{"compound": "Tc3O8", "space_group": "Cmmm", "method": "r2SCAN", "mean atomic volume [Å³ per atom]": 12.8}